We ran HSE06 on Ge3As2Te6 (space group R-3m) and found that its computed VBM–CBM gap is 0.4 eV.